First-principles data

Within r2SCAN meta-GGA, VSbO5 [Cc] is found to have a formation energy of -1.78 eV per atom.
Within r2SCAN+rVV10, GaAlTe3 [Cc] is found to have a net magnetic moment of 0.00 μB per atom.
Within r2SCAN meta-GGA, Ca2VO3 [P-3m1] (remark: without LO-TO splitting) is found to have a highest zone-center phonon frequency of 512 cm⁻¹.
Within r2SCAN meta-GGA, Al5As3Se3 [Pmm2] is found to have an electronic permittivity by r2SCAN of 6.69.